formula	symmetry	system	theory	remark	hole mass (harmonic mean over directions) [m_e]
Mg2PCl	P-6m2	-	DFT (r2SCAN)	doubtful	0.701
Sn2KCl5	I4/mcm	at 4 GPa	DFT (LDA)	doubtful	0.837